Calculated properties

1. reaction W((CH3)3CN)(N(CH3)2)* → W((CH3)3CN)* + N(CH3)2* on W(110): rev-vdW-DF2 W–N distance in the transition state, breaking bond 3.02 Å, magnitude of the imaginary vibrational wavenumber at the saddle point, slab kept rigid 199 cm⁻¹, net adsorbate charge at the transition state from Bader analysis -0.98 e, ZPE correction to E_a,fwd -0.05 eV